Computed values

(0001) surface of β-Si<sub>3</sub>N<sub>4</sub> terminated by F (6.0 nm⁻²) and NH (6.0 nm⁻²), etch step (*N)SiF3 + COF2(g) → *N(COF) + SiF4(g) (COF2 breaking the last Si-N back bond; once the site has reacted with 2 HF), supercell cross-section 1.50 nm²
functional: r2SCAN+rVV10
remark: one edge is a state of the slab's back
bottom of the slab's unoccupied states relative to vacuum at the end of the step, with any evolved gas removed: -1.90 eV

α-cristobalite SiO2(101) with 4.9 single silanols per nm², reaction O-Si(NCO)3* + H2O → O-Si(NCO)2(OH)* + HNCO (co-reactant's ligand exchange; following O-H* + Si(NCO)4 → O-Si(NCO)3* + HNCO; the grafted Si is bonded to one O of the surface), 1.63 nm² cell
functional: HSE06-D3(BJ)//r2SCAN+rVV10
position of the reacted slab's lowest empty electronic state relative to E<sub>vac</sub> after release of any product gas: -1.37 eV